DFT results

* 4H-carborundum in P63mc, #186, Cl_C-Ti_Si, 4H polytype, charge +1, spin 1, on the quasi-cubic site of C and the quasi-cubic site of Si, about Cs symmetry, nucleus: Si with 4 C at 1.87 to 1.90 Å, 4.8 Å from the atom with the most spin, mean of 2 alike: DD-PBE0 on HSE06 geometries (remark: the ground state is unsure; the isotropic part lacks core polarization) A_iso(²⁹Si) -15.4 MHz, ²⁹Si anisotropic HFCC A_aniso (A∥ = A_iso + 2A_aniso) -0.77 MHz